## GaAlP2 (space group R-3m), (11-20) surface, 9.6 Å film
DFT (PBEsol) results
E_vac − E_CBM: 4.38 eV

## kesterite-type Cu2GeTe4Zn, Ga_Ge defect, 1 of 5 replaced
r2SCAN+D3(BJ)-ATM results
substitution energy: -0.98 eV

## La2CuO4 (space group Cmce), K substituting for La, 1 in 8
r2SCAN+SOC results
remark: doubtful: the average over energy may be far from the value at the Fermi level itself, and can even change the other way
near-Fermi-level density of states (DOS, window half-width ≈ 0.4 eV): 0.211 states/eV per atom

## Na2TiGeO5 (space group P4/nmm), neutral Ti-on-Ge antisite, 36-atom cell, from the pure elements
HSE06 hybrid DFT results
E_form: -4.14 eV

## LaScNi2Ga2 (space group P-3m1), (10-10) surface, 11.0 Å film
SOGGA results
near-Fermi-level density of states (DOS, window half-width ≈ 0.2 eV): 0.889 states/eV per atom

## tetragonal AlPt5Sn (space group P4/mmm, no. 123), neutral Sn_Pt defect (12-fold site), 28-atom supercell
HSE06 hybrid DFT results
near-Fermi-level density of states (DOS, window half-width ≈ 0.4 eV): 0.189 states/eV per atom

## monoclinic ClIPSbSr4 (space group P2/m, no. 10)
SCAN results
remark: doubtful: it includes the strain energy of another functional's geometry
formation energy: -1.70 eV/atom

## monoclinic BiIrO4 (space group P21/c, no. 14), (001) facet, film 3.7 angstroms in thickness
DFT (PBEsol) results
E_vac − E_VBM: 5.30 eV

## hexagonal AlB10Ta4 (space group P6/mmm, no. 191), Nb_Ta defect (site 1 of 2), 8.33% Nb substitution
DFT (PBEsol) results
near-Fermi-level density of states (DOS, window half-width ≈ 0.4 eV): 0.251 states/eV per atom

## monoclinic GeHfO4 (space group C2/c, no. 15)
HSE06 hybrid DFT results
computed widest DOS gap near the Fermi level EF: 6.181 eV
computed energy gap between occupied and unoccupied states: 6.181 eV

## Bi2Te2Se (space group P21/m), (010) surface, 6.5 Å film
TM results
remark: doubtful: the cell's symmetry or starting geometry may have kept it from a lower structure
E_vac − E_CBM: 4.38 eV

## hexagonal ScTe (space group P63/mmc, no. 194), Pb_Sc defect, 1 of 16 replaced
DFT (PBEsol) results
substitution energy: 2.68 eV

## trigonal PdPtSb2 (space group P-3m1, no. 164)
HISS results
near-Fermi-level density of states (DOS, window half-width ≈ 0.4 eV): 0.353 states/eV per atom

## Cd7ZnS7Te (space group R3m), neutral S vacancy (site 6 of 7), 48-atom cell, from the pure elements
r2SCAN+SOC results
remark: doubtful: it includes the strain energy of another functional's geometry
E_form: 3.08 eV

## rhombohedral Mo3Ta4 (space group R3m, no. 160), Nb_Mo defect (next to 1 Mo and 7 Ta), 1 of 12 replaced
r2SCAN+SOC results
remark: doubtful: it includes the strain energy of another functional's geometry
substitution energy: 0.43 eV

## tetragonal CuLaPdSb2 (space group P4/nmm, no. 129), neutral Cu_Sb defect (4-fold site), 40-atom supercell
r2SCAN meta-GGA results
mean radial displacement of the defect's first coordination shell (positive outward): -0.114 Å
largest atomic shift in the host crystal: 0.187 Å